First-principles data

We ran r²SCAN+U on Co2O3 [Pbca] and found that its formation energy is -1.16 eV per atom. We ran DFT (r2SCAN) on Zr6C2NS3 [C2/m] and found that its formation energy is -1.58 eV per atom. When Sc3HfCu2 [P4/mmm] is calculated with DFT (r2SCAN), the formation energy is -0.15 eV per atom. When monoclinic C3RuSc2W [Cm] is calculated with DFT (r2SCAN), the formation energy is -0.47 eV per atom. We ran DFT (r2SCAN) on tetragonal BiFLa2N [I-4m2] and found that its formation energy is -2.20 eV per atom. When trigonal Cl6KNaPu [P-31c] is calculated with r²SCAN+U, the formation energy is -2.13 eV per atom. We ran DFT (r2SCAN) on tetragonal IrNb2V [P4_2/mmc] and found that its formation energy is -0.44 eV per atom. We ran r²SCAN+rVV10 on monoclinic SrTe8Zr4 [C2/m] and found that its formation energy is -1.18 eV per atom. We ran r²SCAN+rVV10 on monoclinic AgFeSb6 [C2/m] and found that its formation energy is 0.10 eV per atom. We ran DFT (r2SCAN) on orthorhombic ordered Hf0.5Zr0.5Cu3 [Pmm2] and found that its formation energy is -0.13 eV per atom. We ran DFT (r2SCAN) on orthorhombic CrIrNi14 [Amm2] and found that its formation energy is 0.03 eV per atom. We ran DFT (r2SCAN) on Sc8PSe4S3 [R-3m] and found that its formation energy is -1.95 eV per atom. When triclinic Er6I10Ir [P-1] is calculated with r²SCAN+rVV10, the formation energy is -1.46 eV per atom. We ran DFT (r2SCAN) on monoclinic Ga2PaRu [P2_1/m] and found that its formation energy is -0.57 eV per atom. We ran DFT (r2SCAN) on orthorhombic F6Na4Pb [Cmcm] and found that its formation energy is -2.81 eV per atom. When orthorhombic TiW [Cmmm] is calculated with DFT (r2SCAN), the formation energy is 0.02 eV per atom. When monoclinic Br5LaPr [P2_1/m] is calculated with r²SCAN+rVV10, the formation energy is -2.17 eV per atom. We ran r²SCAN+rVV10 on Sr4SbSe2 [Cmcm] and found that its formation energy is -1.76 eV per atom. We ran r²SCAN+U on monoclinic CoO4SrY [C2] and found that its formation energy is -2.72 eV per atom. We ran r²SCAN+rVV10 on monoclinic GeNO2 [P2/m] and found that its formation energy is -1.29 eV per atom. We ran r²SCAN+rVV10 on triclinic C13H16ClN3O2S [P-1] and found that its formation energy is -0.21 eV per atom. We ran DFT (r2SCAN) on SrZnIn [C2/m] and found that its formation energy is -0.44 eV per atom. We ran DFT (r2SCAN) on Ba3ZrF10 [Cmcm] and found that its formation energy is -4.21 eV per atom. We ran DFT (r2SCAN) on orthorhombic Rh6ScZr5 [Cmmm] and found that its formation energy is -0.84 eV per atom.